First-principles data

HSE06 on r²SCAN+rVV10 geometries predicts that rs-ZnO with 16.7 cation% Na and 16.7 cation% In (zero external stress, random alloy modelled by one Zn₃₂Na₈In₈O₄₈ SQS) (remark: this method missed its lab check) has a computed band gap E_g (counting any defect levels) of 2.6 eV. HSE06 on r²SCAN+rVV10 geometries predicts that a bilayer of GaSe-type Ga2SeTe (Se-Ga-Ga-Te from the bottom) in AbbA BaaB stacking (stacking listed bottom to top, anions in uppercase) (remark: not checked against measurements) has a computed band gap E_g of 1.7 eV. HSE06 on r²SCAN+rVV10 geometries predicts that rs-ZnO with 16.7 cation% Na and 16.7 cation% Y (zero external stress, random alloy modelled by one Zn₃₂Na₈Y₈O₄₈ SQS) (remark: this method missed its lab check) has a computed band gap E_g (counting any defect levels) of 3.4 eV. DFT (LDA) gives HfO₂ (polar orthorhombic Pca2₁) doped with Sc on 6.25% of the cation sublattice and charge-balanced by vacancies on 1.56% of O sites (on a (111) polar-phase template at +2% epitaxial strain, in its own energetically favored orientation, one Hf₃₀Sc₂O₆₃ quasirandom configuration) (remark: not checked against measurements) a computed band gap E_g (counting any defect levels) of 3.5 eV. HSE06 on r²SCAN+rVV10 geometries gives antipolar Pbca-Hf₀.₂₅Zr₀.₇₅O₂ with 12.5% of the host cations replaced by gadolinium and 3.12% of the oxygen sites left vacant to compensate (zero external stress, random alloy modelled by one Zr₂₁Hf₇Gd₄O₆₂ SQS) (remark: not checked against measurements; 4f levels left out) a computed band gap E_g (counting any defect levels) of 5.2 eV. HSE06 on r²SCAN+rVV10 geometries predicts that wurtzite AlN with Mg on 8.33% of the cation sites and Zr on 8.33% of the cation sites ((0001) film at -3% biaxial strain, one quasi-random Al40Mg4Zr4N48 cell, uniform polarization reversal through the layered hexagonal structure) has a computed band gap E_g (at the transition state) of 3.0 eV. HSE06 on r²SCAN+rVV10 geometries predicts that lutetium-doped wurtzite GaN (33.3% of cation sites) ((0001) film, 0% biaxial strain, Ga₃₂Lu₁₆N₄₈ SQS cell, homogeneous polarization switching via the h-BN-like structure) has a computed band gap E_g (at the transition state) of 2.7 eV. DFT-PBEsol gives the tetragonal P42/nmc phase of ZrO₂ with selenium on 3.12% of the anion sites (fully relaxed Zr₃₂O₆₂Se₂ supercell) (remark: not checked against measurements; the tetragonal cell is distorted, and is tetragonal only on average) a computed band gap E_g (counting any defect levels) of 2.1 eV. HSE06 on r²SCAN+rVV10 geometries gives layered hexagonal (held flat) AlN with Mg on 25% of the cation sites and Hf on 25% of the cation sites, with the dopants filling adjacent basal planes in turn (fully relaxed Al₂₄Mg₁₂Hf₁₂N₄₈ supercell) (remark: this method missed its lab check) a computed band gap E_g (counting any defect levels) of 3.2 eV. HSE06 on r²SCAN+rVV10 geometries predicts that Sr/Si co-substituted AlN in the layered hexagonal phase, kept flat, with cation-site fractions of 4.17% and 4.17%, respectively (zero external stress, random alloy modelled by one Al₄₄Sr₂Si₂N₄₈ SQS) (remark: this method missed its lab check) has a computed band gap E_g (counting any defect levels) of 4.2 eV. HSE06 on r²SCAN+rVV10 geometries gives wurtzite ZnO with 25% Na and 25% In on the cation sublattice (cell relaxed to zero stress, single Zn₂₄Na₁₂In₁₂O₄₈ SQS, all units switched together via the layered hexagonal phase) (remark: the band's highest image may be no saddle) a computed band gap E_g (at the transition state) of 1.5 eV. DFT (LDA) gives layered hexagonal (held flat) Al0.75Sc0.25N with O on 6.25% of the anion sites and compensating vacancies on 2.08% of the cation sites (clamped to the wurtzite phase's (0001) plane at +3% biaxial strain, one quasi-random Al35Sc12N45O3 cell) (remark: the same calculation in HSE06 missed its lab check) a computed band gap E_g (counting any defect levels) of 1.9 eV. HSE06 on r²SCAN+rVV10 geometries gives zinc blende ZnS with Ca on 8.33% of the cation sites (stress-free, one quasi-random Zn44Ca4S48 cell) (remark: this method missed its lab check) a computed band gap E_g (counting any defect levels) of 3.4 eV. DFT-r2SCAN predicts that rs-AlN with 4.17 cation% Be and 4.17 cation% Si (zero external stress, random alloy modelled by one Al₄₄Be₂Si₂N₄₈ SQS) (remark: the same calculation in HSE06 missed its lab check) has a computed band gap E_g (counting any defect levels) of 4.7 eV. HSE06 on r²SCAN+rVV10 geometries gives Hf₀.₅Zr₀.₅O₂ (polar orthorhombic Pca2₁) doped with Mg on 3.12% of the cation sublattice and charge-balanced by vacancies on 1.56% of O sites (Zr₁₆Hf₁₅MgO₆₃ SQS (one configuration), (001) film strained biaxially by +3%, collective polarization reversal, anions crossing the cation planes, Pbcm-mediated) a computed band gap E_g (at the transition state) of 4.6 eV. r²SCAN+rVV10 predicts that antipolar o-ZrO₂ (Pbca) with 3.12% of cation sites occupied by Sr and 3.12% by Mo (zero external stress, random alloy modelled by one Zr₃₀SrMoO₆₄ SQS) (remark: not checked against measurements) has a computed band gap E_g (counting any defect levels) of 2.1 eV. DFT-r2SCAN predicts that antipolar orthorhombic (Pbca) Hf0.5Zr0.5O2 with Al on 6.25% of the cation sites and Ta on 6.25% of the cation sites (clamped to the polar phase's (001) plane at +2% biaxial strain, in its own lowest orientation, one quasi-random Hf14Zr14Al2Ta2O64 cell) (remark: not checked against measurements) has a computed band gap E_g (counting any defect levels) of 4.0 eV. HSE06 on r²SCAN+rVV10 geometries gives wurtzite GaN with Zn on 16.7% of the cation sites and Hf on 16.7% of the cation sites ((0001) film at 0% biaxial strain, one quasi-random Ga32Zn8Hf8N48 cell, uniform polarization reversal through the layered hexagonal structure) a computed band gap E_g (at the transition state) of 2.5 eV. HSE06 on r²SCAN+rVV10 geometries gives La/Al co-doped BaTiO₃ perovskite (6 La replacing Ba and 6 Al replacing Ti per 8 f.u.) (one quasi-random cell, stress-free, space group Ama2) (remark: not checked against measurements) a computed band gap E_g of 4.2 eV. HSE06 on r²SCAN+rVV10 geometries gives Hf₀.₂₅Zr₀.₇₅O₂ (polar orthorhombic Pca2₁) doped with Mg on 6.25% of the cation sublattice and charge-balanced by vacancies on 3.12% of O sites (unstressed, one Zr₂₃Hf₇Mg₂O₆₂ SQS, uniform polarization inversion, SA-type oxygen displacement across the cation planes, Pbcm structure on the path) a computed band gap E_g (at the transition state) of 4.9 eV. DFT-HSE06 gives wurtzite GaN with 12.5% Be and 12.5% Ge on the cation sublattice (zero external stress, random alloy modelled by one Ga₃₆Be₆Ge₆N₄₈ SQS) (remark: this method missed its lab check) a computed band gap E_g (counting any defect levels) of 2.9 eV. DFT (LDA) gives perovskite CaTiO3 with 4 Nd for Ca and 4 Al for Ti in 8 formula units (one quasi-random cell, stress-free, space group P1) (remark: not checked against measurements; 4f levels left out) a computed band gap E_g of 2.6 eV. HSE06 on r²SCAN+rVV10 geometries predicts that wurtzite GaN with Ca on 18.8% of the cation sites and compensating vacancies on 6.25% of the N sites (zero external stress, random alloy modelled by one Ga₃₉Ca₉N₄₅ SQS) (remark: this method missed its lab check) has a computed band gap E_g (counting any defect levels) of 1.4 eV. HSE06 on r²SCAN+rVV10 geometries gives rs-GaN with 25 cation% Mg and 25 cation% Sn (zero external stress, random alloy modelled by one Ga₂₄Mg₁₂Sn₁₂N₄₈ SQS) (remark: this method missed its lab check) a computed band gap E_g (counting any defect levels) of 2.4 eV. HSE06 on r²SCAN+rVV10 geometries predicts that Hf₀.₅Zr₀.₅O₂ (polar orthorhombic Pca2₁) doped with Be on 3.12% of the cation sublattice and charge-balanced by vacancies on 1.56% of O sites (film orientation (111), biaxial strain +2%, one Zr₁₆Hf₁₅BeO₆₃ SQS, switching path: uniform, via tetragonal) has a computed band gap E_g (at the transition state) of 5.6 eV. HSE06 on r²SCAN+rVV10 geometries predicts that polar orthorhombic (Pca21) HfO2 with Ce on 6.25% of the cation sites ((001) film at +3% biaxial strain, one quasi-random Hf30Ce2O64 cell, uniform polarization reversal with the polar and spacer layers swapping roles) has a computed band gap E_g (at the transition state) of 3.9 eV. HSE06 on r²SCAN+rVV10 geometries gives antipolar orthorhombic (Pbca) Hf0.5Zr0.5O2 with N on 1.56% of the anion sites and F on 1.56% of the anion sites (stress-free, one quasi-random Hf16Zr16O62NF cell) (remark: not checked against measurements) a computed band gap E_g (counting any defect levels) of 5.1 eV. HSE06 on r²SCAN+rVV10 geometries gives 6L MoS₂ with AbA/CaC/BcB/CaC/AbA/BcB stacking (stacking listed bottom to top, anions in uppercase) (remark: not checked against measurements) a computed band gap E_g of 1.5 eV. DFT-r2SCAN gives Be/Ti co-substituted GaN in the layered hexagonal phase, kept flat, with cation-site fractions of 8.33% and 8.33%, respectively (zero external stress, random alloy modelled by one Ga₄₀Be₄Ti₄N₄₈ SQS) (remark: the same calculation in HSE06 missed its lab check) a computed band gap E_g (counting any defect levels) of 1.9 eV. rev-vdW-DF2 predicts that a bilayer of GaSe-type GaInSe2 (Se-Ga-In-Se from the bottom) on SnSe2 in AbC BaaB stacking (atomic planes listed from the bottom, A/B/C for anions, layers strained to share one in-plane unit cell) (remark: not checked against measurements) has a computed band gap E_g of 0.4 eV. HSE06 on r²SCAN+rVV10 geometries predicts that Pbca HfO₂ doped with 6.25% La on the cation sublattice, with 1.56% charge-compensating plus 1.56% uncompensated vacancies on the O sublattice (zero external stress, random alloy modelled by one Hf₃₀La₂O₆₂ SQS) (remark: not checked against measurements) has a computed band gap E_g (counting any defect levels) of 1.2 eV. DFT-r2SCAN gives polar orthorhombic (Pca21) ZrO2 with La on 6.25% of the cation sites and compensating vacancies on 1.56% of the O sites (clamped to the polar phase's (111) plane at +3% biaxial strain, in its own lowest orientation, one quasi-random Zr30La2O63 cell) (remark: not checked against measurements) a computed band gap E_g (counting any defect levels) of 4.1 eV.